Simulation summary

DFT (r2SCAN) run on diffusion of the Al self-interstitial along the Σ3 (112)[1-10] symmetric tilt grain boundary in L12 Al3Sc (remark: not checked against measurements) finished: segregation energy referenced to the identical defect in bulk Al3Sc (negative values favor segregation) = -2.15 eV